Calculations on the aqueous cleavage of the Si-O bond of Si(OH)3-OB(OH)3⁻ (a cluster model of borosilicate glass) by OH⁻ with N(CH3)4⁺ (associative route in 1 M pre-associated etchant with 3 extra explicit solvent waters) with r2SCAN-D4/SMD//B3LYP-D4 (remark: this method missed its lab check; the change with temperature is unreliable) yield a common logarithm of the transition-state theory (TST) rate per bond per second with 1 molar pre-associated etchant at 80 °C of 2.5.
With LC-ωPBE-D3(BJ)/SMD//B3LYP-D4, we obtain for H3PO4-mediated Y–O bond scission in the Y2O3 model cluster Y(OH)2(H2O)-OY(OH)2(H2O) in water (3 added explicit waters, c(etchant) = 1 mol/L, via initial addition of the new group to the metal) (remark: this method missed its lab check; the change with temperature is unreliable; the metal has fewer neighbors than in many solids, so may react far more easily than its film; the metal may hold too few waters; ωB97M-V's barriers on metals are below measured ones; forms with a further bridge, which can be much lower, were left out) a per-bond log10 TST rate (rate in s⁻¹) for 1 M etchant at T = 80 °C of 5.3.
With ωB97M-V/C-PCM//B3LYP-D4, we obtain for the aqueous cleavage of the Ti-N bond of Ti(OOH)(OH)2-NHTi(OH)3 (a cluster model of titanium nitride in peroxide) by OH⁻ (hydrolytic pathway, 1 M etchant, 3 added explicit waters) (remark: this method missed its lab check; the change with temperature is unreliable; the metal has fewer neighbors than in many solids, so may react far more easily than its film; the metal may hold too few waters; ωB97M-V's barriers on metals are below measured ones; forms with a further bridge, which can be much lower, were left out) a per-bond log10 TST rate (rate in s⁻¹) for 1 M etchant at T = 80 °C of 10.7.
Calculations on the aqueous cleavage of the In-N bond of InCl2(H2O)-NHIn(OH)2(H2O) (a cluster model of InN) by H2O2 (keeping its O-O bond) (3 further explicit waters, etchant at 1 mol/L, a path on which the metal first binds the new group) with PBE0-D3(BJ)/SMD//B3LYP-D4 (remark: this method missed its lab check; the change with temperature is unreliable; the metal has fewer neighbors than in many solids, so may react far more easily than its film; the metal may hold too few waters; ωB97M-V's barriers on metals are below measured ones; forms with a further bridge, which can be much lower, were left out) yield a per-bond log10 TST rate (rate in s⁻¹) for 1 M etchant at T = 80 °C of 3.1.
Calculations on Si–Si bond cleavage in the silicon cluster model SiF3-SiH3 by OH⁻ in the presence of N(CH3)4⁺ in aqueous solution (associative route in 1 M pre-associated etchant with 3 extra explicit solvent waters) with PBE0-D3(BJ)/SMD//B3LYP-D4 (remark: this method missed its lab check; the change with temperature is unreliable) yield a common logarithm of the transition-state theory (TST) rate per bond per second with 1 molar pre-associated etchant at 80 °C of 1.7.
Calculations on H3O⁺-assisted cleavage of the Si–O bond by H3PO4 in water for the Si(OSiH3)(OH)2-OSiH3 cluster model of SiO2 (associative route in 1 M pre-associated etchant with 3 extra explicit solvent waters) with ωB97M-V/C-PCM//B3LYP-D4 (remark: this method missed its lab check; the change with temperature is unreliable) yield a common logarithm of the transition-state theory (TST) rate per bond per second with 1 molar pre-associated etchant at 80 °C of -1.1 and a common logarithm of the transition-state theory (TST) rate per bond per second with 1 molar pre-associated etchant at 160 °C of -0.9.
Calculations on the Si–Si bond-breaking reaction between water and SiF3-Si(SiH3)(GeH3)2 (a cluster representing SiGe) under aqueous conditions (neat H₂O, associative path, 3 added explicit H₂O) with LC-ωPBE-D3(BJ)/SMD//B3LYP-D4 (remark: this method missed its lab check; the change with temperature is unreliable) yield a common logarithm of the transition-state theory (TST) rate per bond per second in pure water at 80 °C of -2.1 and a common logarithm of the transition-state theory (TST) rate per bond per second in pure water at 160 °C of -0.8.
Calculations on H2O2-mediated Al–O bond scission in the Al2O3 model cluster Al(OH)2(H2O)-OAl(OH)2(H2O) in water without cleavage of the etchant's O–O bond (3 added explicit waters, c(etchant) = 1 mol/L, via initial addition of the new group to the metal) with LC-ωPBE-D3(BJ)/SMD//B3LYP-D4 (remark: this method missed its lab check; the metal has fewer neighbors than in many solids, so may react far more easily than its film; the metal may hold too few waters; ωB97M-V's barriers on metals are below measured ones; forms with a further bridge, which can be much lower, were left out) yield a per-bond log10 TST rate (rate in s⁻¹) for 1 M etchant at T = 25 °C of 3.9.
Calculations on the cleavage of the Si–N bond in the silicon nitride model cluster Si(OH)3-NHSi(OH)3 by aqueous HF2⁻ in the presence of NH4⁺ (associative route in 1 M pre-associated etchant with 3 extra explicit solvent waters) with PBE0-D3(BJ)/SMD//B3LYP-D4 (remark: this method missed its lab check; the change with temperature is unreliable; ωB97M-V's Si-N barriers are far below those from measured etch rates) yield a common logarithm of the transition-state theory (TST) rate per bond per second with 1 molar pre-associated etchant at 80 °C of 4.1.
With PBE0-D3(BJ)/SMD//B3LYP-D4, we obtain for the aqueous cleavage of the Si-Si bond of SiH(OSiH3)2-SiH3 (a cluster model of silicon's native oxide) by acid hydrolysis with H3O⁺ (3 additional explicit water molecules, 1 M etchant, direct pathway without adduct formation) (remark: this method missed its lab check; the change with temperature is unreliable; probably too high, as the hydronium must stay beside the bond) a per-bond log10 TST rate (rate in s⁻¹) for 1 M etchant at T = 80 °C of -12.3 and a per-bond log10 TST rate (rate in s⁻¹) for 1 M etchant at T = 160 °C of -9.6.
Calculations on B–N bond breaking in the BN model cluster B(NH2)2–NHB(NH2)2 by OH⁻ in water (3 additional explicit water molecules, 1 M etchant, associative mechanism) with ωB97M-V/C-PCM//B3LYP-D4 (remark: this method missed its lab check; the change with temperature is unreliable) yield a per-bond log10 TST rate (rate in s⁻¹) for 1 M etchant at T = 80 °C of -5.4.
With PBE0-D3(BJ)/SMD//B3LYP-D4, we obtain for HF2⁻-induced cleavage of the Si-C bond of SiF3-C6H5 in water (cluster model of an as-deposited or plasma-treated low-k film) (3 additional explicit water molecules, 1 M etchant, associative mechanism) (remark: this method missed its lab check; the change with temperature is unreliable) a per-bond log10 TST rate (rate in s⁻¹) for 1 M etchant at T = 80 °C of -1.0.
With r2SCAN-D4/SMD//B3LYP-D4, we obtain for the aqueous cleavage of the Hf-O bond of Hf(OH)3-OZr(OH)3 (a cluster model of doped or mixed HfO2) by acid hydrolysis with H3O⁺ (hydrolytic pathway, 1 M etchant, 3 added explicit waters) (remark: this method missed its lab check; the change with temperature is unreliable; a lower path may exist; the metal has fewer neighbors than in many solids, so may react far more easily than its film; the metal may hold too few waters; ωB97M-V's barriers on metals are below measured ones; forms with a further bridge, which can be much lower, were left out) a per-bond log10 TST rate (rate in s⁻¹) for 1 M etchant at T = 80 °C of 4.0 and a per-bond log10 TST rate (rate in s⁻¹) for 1 M etchant at T = 160 °C of 5.3.
Calculations on the aqueous cleavage of the Si-O bond of Si(CH3)2(OH)-OSiH3 (a cluster model of a low-k organosilicate) by HF with H3PO4 (3 further explicit waters, etchant at 1 mol/L, its parts already together, associative path) with ωB97M-V/C-PCM//B3LYP-D4 (remark: this method missed its lab check; the change with temperature is unreliable) yield a common logarithm of the transition-state theory (TST) rate per bond per second with 1 molar pre-associated etchant at 80 °C of -1.1 and a common logarithm of the transition-state theory (TST) rate per bond per second with 1 molar pre-associated etchant at 160 °C of -0.4.
Calculations on the aqueous cleavage of the Si-O bond of Si(CH3)2-O in the ring Si(CH3)2O(SiH2O)3 (a cluster model of a low-k organosilicate) by F⁻ (3 additional explicit water molecules, 1 M etchant, associative mechanism) with ωB97M-V/C-PCM//B3LYP-D4 (remark: this method missed its lab check; the change with temperature is unreliable) yield a per-bond log10 TST rate (rate in s⁻¹) for 1 M etchant at T = 80 °C of -0.3.